Computed values

According to r2SCAN, AlCd2AgO4 [I-42m, no. 121] has a formation energy of -1.63 eV per atom.

According to r2SCAN, MoTiBC [Cmcm, no. 63] has a formation energy of -0.77 eV per atom.